Computed values

## amorphous SiO₂ with 4.1 OH/nm², reaction O-H* + O-GeI3* → (O)2GeI2* + HI (later ligand exchange; following O-H* + GeI4 → O-GeI3* + HI; the grafted Ge is bonded to one O of the surface), 1.45 nm² surface cell
transition-state theory on ωB97M-V//r2SCAN+rVV10 results
remark: r2SCAN+rVV10 missed its lab check on barriers; one patch of a glass that a learned potential made
log10 of k in 1/s for the activated step at a temperature of 100 °C: -7.8
log10 of k in 1/s for the activated step at a temperature of 200 °C: -3.7
log10 of k in 1/s for the activated step at a temperature of 300 °C: -1.0
log10 of k in 1/s for the activated step at a temperature of 400 °C: 0.9

## hydroxylated rutile SnO₂(110) with 4.7 terminal and 4.7 bridging OH groups per nm², reaction O-H* + O-Sn(OMe)3* → (O)2Sn(OMe)2* + MeOH (later ligand exchange; following O-H* + Sn(OMe)4 → O-Sn(OMe)3* + MeOH; the grafted Sn is bonded to one O and one OH of the surface), 1.29 nm² surface cell
transition-state theory on r2SCAN+rVV10 results
remark: this method missed its lab check on barriers; a lower path may exist; sensitive to the slab's thickness; the products lie above the transition state; the starting surface has a lower form
log10 of k in 1/s for the activated step at a temperature of 100 °C: 7.0
log10 of k in 1/s for the activated step at a temperature of 200 °C: 8.2
log10 of k in 1/s for the activated step at a temperature of 300 °C: 9.0
log10 of k in 1/s for the activated step at a temperature of 400 °C: 9.5